Simulation summary

thallium occupying the germanium site at the interface of GaAs grown on (110)-oriented germanium (incorporated dose: 1.46x10^14 at/cm2) was studied in hybrid DFT (HSE06), where its ΔE vs. main interface site (Ge site, Ge interior) equals 0.13 eV, its E_rel (substitutional, Ge atomic layer 2, main interface site = 0) equals 0.10 eV and its energy with respect to the main interfacial site when replacing Ge in the first atomic layer of germanium equals 0.00 eV.
Within r²SCAN+rVV10 with HSE06 band edges, the cubic YSb(100)/hexagonal BaNiO3(11-20) contact (remark: this method failed a lab check: a barrier's change between two metals on one substrate) is found to have a Schottky barrier height for electrons of 0.49 eV and a Schottky barrier height for holes of 2.70 eV.
crystalline NbAlN2 on amorphous Al2O3 with 4.5 O/nm² between them was studied in DFT (r2SCAN) (remark: a learned potential made the glass; this method failed its lab check), where its WF_eff equals 4.581 eV.
the BaSn0.75Hf0.25O3/LaLuO3 interface, coherently strained to (001)-oriented LaLuO3 was studied in a dielectric-dependent hybrid + spin-orbit coupling, where its VBM of BaSn0.75Hf0.25O3 relative to LaLuO3 equals -0.844 eV, its calculated band gap Eg of BaSn0.75Hf0.25O3 equals 4.354 eV and its calculated band gap Eg of LaLuO3 equals 6.562 eV.
tetragonal W5Si3(101) deposited on monoclinic Ta2O5(100) was studied in r²SCAN+rVV10, where its shortest interfacial contact distance equals 1.76 Å and its dipole-induced potential shift at the interface equals -0.27 eV.
a trigonal CaMg2N2(0001)/tetragonal Cu2HgSiTe4(001) heterostructure was studied in r²SCAN+rVV10 with HSE06 band edges, where its VBM of CaMg2N2 relative to Cu2HgSiTe4 equals -0.37 eV and its CBM of CaMg2N2 relative to Cu2HgSiTe4 equals 2.24 eV.
Within r²SCAN+rVV10 with HSE06 band edges, a cubic CsHgF3(110)/half-Heusler VFeSb(110) heterostructure is found to have a VBM of CsHgF3 relative to VFeSb of -1.32 eV and a CBM of CsHgF3 relative to VFeSb of -0.44 eV.
R-3c Al2O3(0001) on Fm-3m Rh(111) was studied in r²SCAN+rVV10 (remark: this method missed its lab check), where its out-of-plane static dielectric constant of the film equals 11.3.
the In0.3125Al0.6875As0.5625P0.4375/Al0.4375In0.5625P interface, coherently strained to (001)-oriented GaAs was studied in HSE06 + spin-orbit coupling, where its CBM of Al0.4375In0.5625P relative to In0.3125Al0.6875As0.5625P0.4375 equals 0.041 eV, its VBM of In0.3125Al0.6875As0.5625P0.4375 relative to Al0.4375In0.5625P equals 0.212 eV, its calculated band gap Eg of In0.3125Al0.6875As0.5625P0.4375 equals 1.949 eV and its calculated band gap Eg of Al0.4375In0.5625P equals 2.203 eV.
Within r²SCAN+rVV10, L10 MnPt(001) deposited on tetragonal BaSrTi2O6(110) [perovskite (100)] (remark: this method failed a lab check: work of separation) is found to have a work of separation of 2.37 J/m2.
Within hybrid DFT (HSE06), I-42d AgAlS2(110) on I-42d ZnSiAs2(110), fit 2 (remark: this method missed its lab check) is found to have a VBM of AgAlS2 relative to ZnSiAs2 of -1.30 eV and a CBM of AgAlS2 relative to ZnSiAs2 of 0.19 eV.
In in place of Ga at the interface of Pd(001) on GaN(0001) (1.42×10¹⁴ per cm²) was studied in DFT (r2SCAN) (remark: the cell has a built-in field; an idealized interface; this method failed its lab check on Si and Ge), where its electron SBH equals 1.46 eV and its ΦBp equals 0.89 eV.
Within r²SCAN+rVV10, rhombohedral RbErO2(10-11) deposited on tetragonal CdGeAs2(110) is found to have a work of separation of 0.75 J/m2, a shortest interfacial contact distance of 1.94 Å and a dipole-induced potential shift at the interface of -4.13 eV.
Within r²SCAN+rVV10, a Co(0001)/ZnO(11−20) stack is found to have a vertical distance across the interface of 1.69 Å.
Within r²SCAN+rVV10, cubic BaF2(110) deposited on tetragonal BaZrN2(001) is found to have a work of separation of 0.90 J/m2, a shortest interfacial contact distance of 2.64 Å and a dipole-induced potential shift at the interface of 0.06 eV.
Within r²SCAN+rVV10, I4/mmm Mn3Ga(001) on F-43m AlP(100) is found to have a shortest interfacial contact distance of 2.26 Å and a dipole-induced potential shift at the interface of -1.78 eV.
cubic ZnSe(100) deposited on trigonal BaMg2Sb2(0001) was studied in r²SCAN+rVV10, where its work of separation equals 0.85 J/m2, its shortest interfacial contact distance equals 2.58 Å and its dipole-induced potential shift at the interface equals 0.68 eV.
Within r²SCAN with HSE06 band edges, Nb3In on amorphous ZrO2 (remark: a learned potential made the glass; doubtful) is found to have a Schottky barrier height for holes of 3.918 eV.
Within r²SCAN+rVV10, rhombohedral YOF(0001) deposited on 1L-GaSe (remark: an idealized interface; this method failed its lab check) is found to have an inverse interfacial capacitance density including ionic relaxation of 6.1 m²/F and a static EOT adder with relaxed ions of 2.1 Å.
Within HSE06 + spin-orbit coupling, the AlSb0.5P0.5/Mg0.625Hg0.375Se interface, coherently strained to (110)-oriented InP is found to have a VBM of AlSb0.5P0.5 relative to Mg0.625Hg0.375Se of 0.949 eV, a calculated band gap Eg of AlSb0.5P0.5 of 1.453 eV and a calculated band gap Eg of Mg0.625Hg0.375Se of 1.684 eV.
Within r²SCAN+rVV10 with HSE06 band edges, a Zn(0001)/rutile-structured SiO2(100) stack is found to have a Schottky barrier height for electrons of 1.91 eV.
Au(001) on Si2N2O(010) (sinoite structure) was studied in r²SCAN+rVV10, where its vertical distance across the interface equals 1.94 Å.
Within r²SCAN with HSE06 band edges, crystalline Mo3HfN4 on amorphous ZrO2, with 4.5 interfacial O atoms per nm² (remark: a learned potential made the glass; doubtful) is found to have a Schottky barrier height for holes of 3.094 eV.
Within r²SCAN+rVV10 with HSE06 band edges, Be(0001) on WO3(−101) (monoclinic tungsten trioxide structure) is found to have a Schottky barrier height for electrons of -0.07 eV.
a vertical PtSSe/PbFI heterostructure of monolayers was studied in r²SCAN+rVV10, where its adhesion energy equals 11.69 meV/Å^2, its d_interlayer equals 3.631 Å and its interface dipole (ID) equals 0.125 eV.
Within DFT (r2SCAN), crystalline NbTiC2 on amorphous HfSiO4, with 4.5 interfacial O atoms per nm² (remark: a learned potential made the glass) is found to have a vacuum work function of the separated metal slab of 4.842 eV.
Within HSE06 with r²SCAN's spin-orbit shift, a vertical PdSe2/In2Se3-oct heterostructure of monolayers is found to have a calculated band gap Eg of In2Se3-oct of 1.504 eV and a calculated band gap Eg of PdSe2 of 2.252 eV.
Within r²SCAN+rVV10, AlB2-type ThNi2(0001) deposited on monoclinic V2O5(001) is found to have a shortest interfacial contact distance of 1.98 Å and a dipole-induced potential shift at the interface of -4.03 eV.
Within r²SCAN+rVV10, orthorhombic Hf3AlN(001) deposited on trigonal GaPO4(10-10) is found to have a shortest interfacial contact distance of 2.15 Å and a dipole-induced potential shift at the interface of -0.89 eV.
Within r²SCAN with HSE06 band edges, BiNi on amorphous SiO2 (remark: a learned potential made the glass; doubtful) is found to have a Schottky barrier height for holes of 5.164 eV.
the Sc3Si5/Si(100) interface, with interfacial Ir was studied in r²SCAN with HSE06 band edges (remark: this method failed its lab check), where its Schottky barrier height for electrons equals 0.12 eV and its Schottky barrier height for holes equals 0.99 eV.
Pm-3m LaCd(111) on P-3m1 HfS2(0001) was studied in r²SCAN+rVV10 with HSE06 band edges (remark: this method failed a lab check: a barrier's change between two metals on one substrate), where its Schottky barrier height for electrons equals 0.26 eV and its Schottky barrier height for holes equals 1.59 eV.